Simulation summary

Formula	System	Method	Remark	Binding energy E_b referenced to an isolated H atom, positive for a bound state, with the defect charge unchanged at +3 [eV]	Dissociation energy for release of a free H atom, E_F = E_VBM of a-InGaZnO4 [eV]	Hydrogen binding energy (positive when bound, relative to the free atom) for a midgap Fermi level in amorphous InGaZnO4 [eV]
W_Ga with added H near the a-SiO2/a-InGaZnO4 interface	6.1 Å into the amorphous InGaZnO4 from interface 1	HISS	one site in one model; includes a wider rearrangement of the stack; an unsure charge correction; the passivant doesn't stay bonded at the defect; not checked against measurements	2.86	5.66	3.88